First-principles data

We ran r²SCAN on an H atom (neighbours Ga at 1.57 Å (which has 3 O); nearest O at 2.26 and 2.42 Å) at an O vacancy with one H 2.5 Å away (charge 0; as H on metal; the missing O was bonded to 2 Ga and 1 Zn; the metals nearest to the vacant site are Ga at 1.7 Å, Ga at 1.8 Å, Zn at 2.4 Å, Ga at 2.9 Å and Ga at 3.1 Å) in amorphous GaZnO_x (Ga/Zn = 5/1) (remark: not checked against measurements; a learned potential made the glass; this form is never the stable one in HSE06) and found that its isotropic part of the ¹H hyperfine tensor is 4.3 MHz, its ¹H hyperfine interaction along the principal axis of weakest coupling is 2.4 MHz, its intermediate-magnitude principal value of the ¹H hyperfine tensor is 2.9 MHz and its largest-magnitude principal value of the ¹H hyperfine tensor is 7.5 MHz.
When an H atom (neighbours In at 1.90 Å (which has 5 O), In at 1.97 Å (3 O); nearest O at 2.65 and 2.88 Å) at an O vacancy holding one H (charge 0; as H on metal; the missing O was bonded to 2 In and 1 Zn; nearest metals In at 1.6 Å, Zn at 2.4 Å, In at 2.4 Å, Ga at 3.0 Å and In at 3.7 Å) in low-density non-crystalline InGaZnO₄ (mass density 4.75 g/cm³) is calculated with LAK on r2SCAN geometries (remark: not checked against measurements; a learned potential made the glass; it may ionize in a larger cell; this form is never the stable one in HSE06), the isotropic part of the ¹H hyperfine tensor is 176 MHz, the ¹H hyperfine interaction along the principal axis of weakest coupling is 170 MHz, the intermediate-magnitude principal value of the ¹H hyperfine tensor is 172 MHz and the largest-magnitude principal value of the ¹H hyperfine tensor is 187 MHz.